Simulation summary

adsorbed HCOOH on Mo(110) (cyclopentadienyl precoverage 2.3 nm⁻²), lateral cell area: 1.75 nm² / RPBE//rev-vdW-DF2 (remark: the same calculation in rev-vdW-DF2 missed its lab check on clean surfaces; the clean surface's cell may differ in width) / change in adsorption energy from the clean surface (positive if weaker): 0.34 eV
chd adsorbed on Ru(0001) precovered with 1.9 C6H6 per nm², 1.59 nm² cell, chd: 1,3-cyclohexadiene / rev-vdW-DF2 (remark: this method missed its lab check on clean surfaces; the clean surface's cell may differ in width) / change in adsorption energy from the clean surface (positive if weaker): 0.68 eV
atomic H on Si-precovered Rh(111) (15.9 Si/nm²), lateral cell area: 1.57 nm² / optB88-vdW//rev-vdW-DF2 (remark: the same calculation in rev-vdW-DF2 missed its lab check on clean surfaces; the clean surface's cell may differ in width) / change in adsorption energy from the clean surface (positive if weaker): 0.44 eV